Computed values

RPBE//rev-vdW-DF2 predicts that c-C5H5(a) + O(a) → c-[CCHCHCHCH](a) + OH(a) on Ru(101̄5) (remark: not checked against measurements) has a reaction energy with each species adsorbed separately of 0.32 eV. RPBE//r2SCAN+rVV10 gives the etch step *MoOCl + *Cl → MoOCl2(g) (the Mo is an adatom, and takes Cl from the terrace) on Mo(110) with 5.4×10¹⁴ Cl/cm² on its terrace (lateral cell area of 1.12 nm²) (remark: not checked against measurements; the open-shell product is less sure) a reaction energy including product desorption of 2.60 eV and a reaction energy of the product desorption step of 2.63 eV.